{"compound": "orthorhombic indium niobate", "space_group": "Imm2", "method": "GGA-PBE", "density [g/cm³]": 3.594, "mean distance to the nearest neighbour [Å]": 1.937, "lattice constant a [Å]": 3.906, "lattice constant b [Å]": 6.330, "lattice constant c [Å]": 10.15, "mean distance from the In site to its 5 nearest neighbours [Å]": 2.130}
{"compound": "monoclinic ZnAl2GeN4", "space_group": "Pm", "method": "HSE06@PBE", "theoretical smallest direct gap [eV]": 3.022}
{"compound": "trigonal TaNbCN", "space_group": "P3m1", "system": "at 7.5 GPa", "method": "GGA-PBEsol", "lattice constant a [Å]": 2.986, "lattice constant c [Å]": 5.405, "density [g/cm³]": 11.93, "mean distance to the nearest neighbour [Å]": 2.182, "shortest distance from C to its first shell of neighbours [Å]": 2.175, "longest distance from C to its first shell of neighbours [Å]": 2.175}
{"compound": "trigonal Cs2NaCl3", "space_group": "P-3m1", "method": "PET-MAD-S 1.6 (machine-learned potential)", "remark": "without LO-TO splitting", "highest zone-center phonon [cm-1]": 183}